formula & symmetry & case & method & remark & result \\
\hline
gaseous Ge(OH)(dmap) & - & name: (1-dimethylamino-2-propoxo)(hydroxo)germanium & ωB97M-V//ωB97X-D3(BJ) & not checked against measurements & vertical ionization energy 8.29 eV; adiabatic ionization energy 7.62 eV \\
amorphous InGaZnO$_{4}$ with one added water molecule (intact or forming two hydroxyl groups) & - & mean over sites beside voids, Fermi level at the conduction band minimum, against water vapour & DD-PBE0 & a learned potential made the glass; not checked against measurements, and a related check on crystals missed; without dispersion & formation energy (charge 0, as two hydroxyls) -0.87 eV; formation energy (charge 0, as a whole molecule) -0.52 eV \\
gas-phase dissociation LaEtCl2⁻ → LaCl2⁻ + C2H5 & - & - & ωB97M-V//ωB97X-D3(BJ) & not checked against measurements & dissociation energy at 0 K 2.41 eV \\
GaN(10$\bar{1}$0) with coadsorbed OH (one on each surface Ga) and H (one on each surface N) & - & etch step *Ga + *NH2 + HF(g) → *Ga-F + NH3(g) (HF turning NH2 into NH3; once the site has reacted with 1 HF), 0.99 nm² surface cell & HSE06-D3(BJ)//r²SCAN+rVV10 & - & calculated gap of the thin slab with its surface states (before the step) 3.84 eV; highest occupied level of the slab (before the step, relative to vacuum) -7.45 eV; lowest unoccupied level of the slab (before the step, relative to vacuum) -3.60 eV; calculated gap of the thin slab with its surface states (after the step, with any gaseous product gone) 3.83 eV; highest occupied level of the slab (after the step, with any gaseous product gone, relative to vacuum) -7.52 eV; lowest unoccupied level of the slab (after the step, with any gaseous product gone, relative to vacuum) -3.69 eV \\
atomic I adsorbed on Ni/Si-terminated NiSi(111) precovered with 1.9 (Cp) per nm² & - & surface cell area 1.54 nm² & rev-vdW-DF2 & - & net Bader charge on the adsorbate -0.49 e; work function change on adsorption 0.20 eV; highest harmonic wavenumber of the adsorbate 119 cm-1 \\
Rh & Fm-3m & interstitial Cl, most stable site, Cl next to 6 Rh, Cl taken from HCl with release of H2 & PBEsol on rescaled r²SCAN geometries & not checked against measurements; the small cell strains the interstitial, raising its energy & solution energy (without zero-point energy) 6.26 eV; solution energy (with zero-point energy from r2SCAN) 6.28 eV \\
reaction Mo(N(CH3)2)4* + H* → Mo(N(CH3)2)3* + HN(CH3)2* on Mo/N-terminated β-Mo2N(001) & - & - & harmonic transition-state theory on optB88-vdW//rev-vdW-DF2 & the same calculation in rev-vdW-DF2 missed its lab check on barriers; a lower path, on which other bonds change too, may exist & log10 of the forward rate constant in s⁻¹ (200 °C, per site at unit coverages) 0.6; log10 of the forward rate constant in s⁻¹ (300 °C, per site at unit coverages) 2.9; log10 of the forward rate constant in s⁻¹ (400 °C, per site at unit coverages) 4.5; log10 of the backward rate constant in s⁻¹ (300 °C, per site at unit coverages) -9.5 \\
aqueous reaction Si(OH)$_{3}$-NHSiH$_{3}$ + H$_{2}$F$_{3}$⁻ (Si–N scission, SiN_x cluster model) & - & 3 additional explicit H₂O, etchant at 1 mol L⁻¹, associative reaction path & ωB97M-V/SMD//B3LYP-D4 & this method missed its lab check; ωB97M-V's Si-N barriers are far below those from measured etch rates & Gibbs energy barrier at 25 °C (largest rise from the reactants or any minimum reached first) 50.9 kJ/mol; log10 of the Eyring rate per bond in s⁻¹ (25 °C, 1 mol/L of etchant) 3.9; log10 of the second-order Eyring rate constant per bond in L mol⁻¹ s⁻¹ (25 °C, dilute limit) 3.9 \\
pyridine adsorbed on bare β-Ga2O3(010) & - & coverage 0.73 per nm², intact & ωB97M-V//r²SCAN+rVV10 & the surface is metastable, as it has a lower form & adsorption energy (negative if bound) -2.17 eV \\
Si(100)-(2×1) with H-Si-Si-H surface dimers (one H per dimer atom) & - & reaction Hacac → acac* + H* (by O-H scission, opening one of the surface's Si-Si bonds; Hacac = acetylacetone (enol)), in-plane cell area 1.18 nm², pressure of the gas 10 Pa & transition-state theory on optB88-vdW//r²SCAN+rVV10 & r2SCAN+rVV10 missed its lab check on sticking probabilities; the product can fall back, so it assumes a further step that takes 1 s; the saddle may be that of another motion; with estimated vibrations & log10 of the net rate per site in s⁻¹, ignoring competing reactions (150 °C) -10.6; log10 of the net rate per site in s⁻¹, ignoring competing reactions (250 °C) -8.7; log10 of the net rate per site in s⁻¹, ignoring competing reactions (350 °C) -8.0; log10 of the net rate per site in s⁻¹, ignoring competing reactions (450 °C) -8.7 \\
reaction Mo(Cp)* + O* → Mo(cyclo[CCHCHCHCH])* + OH* on Mo(111) & - & - & r²SCAN+rVV10//rev-vdW-DF2 & the same calculation in rev-vdW-DF2 missed its lab check & activation barrier from the separately adsorbed reactants 1.45 eV \\
hydroxylated α-Al$_{2}$O$_{3}$(0001) slab carrying 15.3 bridging OH groups per square nanometer of surface & - & surface O atom (bonded to 2 Al, and to Al of the adsorbate; accepting an H bond from O; level with the adsorbate-free surface's top heavy atom) beside the adsorbed product of the step O-AlMe2* + O3 → O-AlMe(OOOMe)* (earlier: AlMe3 monomer binds at O-H and loses Me as CH4), 0.73 nm⁻² coverage & r²SCAN ΔSCF on r²SCAN+rVV10 geometries & its lab check passed, but had no case like this; the product may have lower forms & core-level O 1s binding energy (from the vacuum level of the adsorbate-free surface, calibrated to one measured line) 533.93 eV; core-level O 1s binding-energy shift (relative to the substrate's own line) -0.31 eV; initial-state part of the O 1s shift (relative to the substrate's own line) -0.65 eV; final-state (screening) part of the O 1s shift (relative to the substrate's own line) 0.34 eV \\